First-principles data

WRu3In2 [P4/mmm] by DFT (PBEsol) => enthalpy of formation 0.04 eV atom⁻¹
Pb2SiGe5 [Cm, monoclinic] by DFT (r2SCAN) => enthalpy of formation 0.20 eV atom⁻¹
ZnGePAs [R3m, rhombohedral], at 2 GPa by r2SCAN+SOC => atomic volume 20.8 Å³/atom
AgMgCuSe2 (silver magnesium copper selenide) [P2/c, monoclinic] by DFT (r2SCAN) => atomic volume 22.3 Å³/atom
Sc2GaP (scandium gallium phosphide) [R-3m, rhombohedral] by hybrid DFT (HSE06) (remark: without LO-TO splitting) => top zone-centre optical mode 344 cm^-1
BaHBrCl [Pm, monoclinic], at 4 GPa by hybrid DFT (HSE06) => lattice parameter a 5.141 Å, length of lattice vector b 5.187 Å, unit-cell parameter c 7.322 Å, density 4.316 g/cc, average nearest-neighbor distance 2.429 Å, shortest Br–X distance (X in the first shell) 2.780 Å
HfZrAl4 intermetallic [F-43m, cubic] by DFT (PBEsol) => lowest q = 0 optical phonon frequency ν_opt (minus sign if imaginary) 130.2 cm^-1
Ga3NAs2 [P3m1, trigonal], +1.2% biaxial strain in the (10-10) plane by rev-vdW-DF2 => theoretical bandgap 0.00 eV